{"formula": "bare Si(001) slab with the (2×1) reconstruction", "case": "gain peak (mostly the Si-H stretch of SiH bonded to C and two Si) in the infrared difference spectrum (after less before, reacting groups only, field normal to the surface, 20 cm-1 line width) of the step SiH4(g) → SiH3* + H* (at the two atoms of one dimer (bare Si and bare C)), cell area 2.4 nm²", "xc": "r²SCAN+rVV10", "remark": "not checked against measurements; this method's intensities are noisy on Si and Ge, and weak ones by twofold or more; the structure has an imaginary mode, so may not be a minimum; the product may have lower forms", "per-cell gain in infrared absorption intensity, given as that of one equally tall line [km/mol]": 14}